Calculated properties

With DFT-PBEsol, we obtain for the AuCuSn2(010) surface (space group Imm2) (15.7 Å film) a surface energy of 1.18 J/m^2.
With DFT-PBE, we obtain for V_{Al}^× (site 1 of 4) in GaAl2AsSb2 (space group P1) (24-atom cell, from the pure elements) (remark: doubtful) a formation energy E_f of 2.12 eV.
Calculations on the Li2ScBiS4(010) surface (space group C2/m) (3.8 Å film) with DFT-PBE yield a CBM depth below vacuum of 2.95 eV.
Calculations on the SnGeSeTe(11-20) surface (space group R3m) (19.1 Å film) with DFT-PBE yield a VBM depth below vacuum of 4.64 eV.
With DFT-PBE, we obtain for the (010) surface of Zn3STe2 (space group Cm) (18.9 Å film) a VBM depth below vacuum of 5.12 eV.
Calculations on SiGeN2O (space group Cc) with DFT-r2SCAN (remark: doubtful: it includes the strain energy of another functional's geometry) yield a mixing energy relative to Ge2N2O and Si2N2O in the Cmc21 structure of 1.798 meV atom⁻¹.
Calculations on a 2D slab of Ge5SiAsP5 (space group Cm) (2 layers) with r2SCAN+D3(BJ) (remark: doubtful) yield a CBM depth below vacuum of 4.21 eV.
Calculations on the (001) facet of HfTiO4 (hafnium titanate) (space group P2/c) (7.7 Å film) with DFT-HSE06 yield a CBM depth below vacuum of 3.24 eV.
With DFT (LDA), we obtain for the ilmenite magnesium metastannate(0001) surface (4.6 Å film) a CBM depth below vacuum of 2.63 eV.
With DFT-PBE, we obtain for MnBiSe2I (space group C2/m) a largest local magnetic moment (spin contribution) of 4.169 μ_B.
Calculations on V_{Sc}^× in ScAl3C3 (space group P6_3/mmc) (56-atom cell, from the pure elements) with DFT-r2SCAN (remark: doubtful) yield a formation energy E_f of 7.03 eV.
Calculations on F_{O} (site 2 of 5) in B-type scandium(III) oxide (1 in 18) with SevenNet-0 (machine-learned potential) yield a ΔE_sub of -0.08 eV.
With DFT-PBEsol, we obtain for RbTlGa2Se2Te2 (space group F222) a volume per atom of 28.8 Å^3/atom.
With DFT-PBEsol, we obtain for GaBNP (space group Pmn21) a Voigt–Reuss–Hill shear modulus of 123.0 GPa, a Young's modulus E in the Hill approximation of 297.6 GPa, a ν_VRH of 0.209, a HV (empirical estimate) of 18.58 GPa, a longitudinal wave speed cL in a polycrystal of 8.636 km/s and a polycrystalline shear wave velocity of 5.235 km/s.
With DFT-r2SCAN, we obtain for Li_{i}^× in CuAl2-type chromium diantimonide (24-atom cell, Cr-rich) (remark: doubtful: it includes the strain energy of another functional's geometry) a formation energy E_f of 1.99 eV.
With DFT-PBE, we obtain for Cu_{i}^× in HfWO4 (space group P4/mmm) (24-atom cell) an electronic density of states near the Fermi level (within about 0.4 eV) of 0.536 states/eV per atom.
Calculations on InGa3As3Sb (space group Cm) with DFT-r2SCAN yield a calculated HOMO-LUMO gap of 0.000 eV.
Calculations on the Zn3SeTe2(11-20) surface (space group P3m1) (4.3 Å film) with RPBE+D3 yield a CBM depth below vacuum of 2.94 eV.
Calculations on Cu_{Pd} in Mg2Pd3O8 (space group P6_3mc) (1 in 6) with PBE+U (remark: doubtful) yield a total magnetization of the cell of 0.999 μ_B and a largest local magnetic moment (spin contribution) of 0.343 μ_B.
Calculations on the orthorhombic magnesium silicon nitride(010) surface (space group Pna2_1) (16.2 Å film) with PBE+D3(BJ) yield a CBM depth below vacuum of 2.56 eV.
With HSE06@PBE, we obtain for the (010) facet of CaZrS3 (calcium zirconium sulfide) (space group Pnma) (3.7 Å film) a calculated lowest direct band-gap energy E_dir of 3.463 eV.
With SevenNet-0 (machine-learned potential), we obtain for F_{O} (next to 1 Al and 2 Nb) in AlNbO4 (aluminum orthoniobate) (space group Cmmm) (1 in 16) a ΔE_sub of -0.61 eV.
With DFT-PBEsol, we obtain for Te_{As} in icosahedral boron arsenide (B6As) (1 in 4) a ΔE_sub of 2.92 eV.
With DFT-PBE, we obtain for V_{N}^× in willemite-II trisilicon tetranitride (space group I-43d) (28-atom cell, Si-rich) (remark: doubtful: it includes the strain energy of another functional's geometry) a formation energy E_f of 3.46 eV.
With MACE-MPA-0 (machine-learned potential), we obtain for the Cd2ZnSSe2(100) surface (space group I-4m2) (6.3 Å film) a surface energy of 0.33 J/m^2.
Calculations on a 2D slab of SnS2 (stannic sulfide) with HSE06@PBE yield a VBM depth below vacuum of 7.31 eV.
Calculations on a sheet of ZrTiP2Cl2 (space group Pm) (1 layer) with DFT (LDA) (remark: doubtful) yield a VBM depth below vacuum of 6.54 eV.
Calculations on ZrTiO4 (space group P2/c) with PBE+U yield a volume per atom of 13.3 Å^3/atom.
With BLYP+D3(BJ)+SOC, we obtain for Cd4Te3Se (space group P-43m) a volume per atom of 33.0 Å^3/atom.
Calculations on WCrSi4 (space group C2/m) with DFT-PBE yield an electronic density of states near the Fermi level (within about 0.4 eV) of 0.172 states/eV per atom.
Calculations on the CdZnSe2(11-20) surface (space group P3m1) (4.1 Å film) with DFT-r2SCAN yield an average nearest-neighbor distance of 2.430 angstrom, a separation of the film's two opposite outermost atomic planes of 2.705 angstrom and a shortest interatomic distance of 2.377 angstrom.
With PBE+D3(BJ), we obtain for Hf4S4TeSe3 (space group Cm) a volume per atom of 23.9 Å^3/atom.